Compound, Case, Functional, Remark, Result
in-plane Cu diffusion at the Rh(111)/TiN(111) coincidence interface (N-terminated TiN), "matched at 16:13 surface cells, rotated by 13.9°, TiN strained by -0.4% and -0.4%", RPBE, the same calculation in r2SCAN missed its lab check; an idealized interface, excess energy of Cu on a substitutional site over the most favorable Cu configuration there 0.00 eV; energy difference between the substitutional Cu–vacancy pair on Rh sites and the most stable state of Cu there 0.33 eV
Cu diffusion along the coincidence interface of Ru(0001) with β-Si3N4(0001), "matched at 25:3 surface cells, rotated by 30°, Si3N4 strained by 2.6% and 2.6%", RPBE, the same calculation in r2SCAN missed its lab check; an idealized interface, excess energy of Cu on a substitutional site over the most favorable Cu configuration there 0.00 eV; energy difference between the substitutional Cu–vacancy pair on Ru sites and the most stable state of Cu there 0.89 eV; energy of interstitial or interstitialcy Cu above the most favourable Cu configuration there 1.01 eV